First-principles data

- unsupported (100) nanosheet comprising 6 cationic layers of antipolar Pbca-ZrO2, indexed on a 10.1 × 5.3 × 5.1 Å cell, at -3% biaxial strain, bare: one-shot HSE06 on r2SCAN+rVV10 orbitals and geometries (remark: not checked against measurements; the k-mesh can miss a band edge) ionisation energy I (mean of top and bottom faces) 8.45 eV, EA (average of both surfaces) 3.29 eV, calculated band gap (counting any surface states) 5.2 eV
- free-standing HfO2 slab (parent phase: polar orthorhombic Pca21, orientation: (001), cation layers: 6), polar axis c, 1×2 cell, with 1 × (O²⁻ added on the positive face and O²⁻ taken off on the negative face) per 52 Å² cell: one-shot HSE06 on r2SCAN+rVV10 orbitals and geometries (remark: this method missed its lab check; the k-mesh can miss a band edge) bulk-based ionization potential (IP) of the positive polar face 8.39 eV, depth of the bulk valence band maximum below the vacuum level of the negative polar face 8.91 eV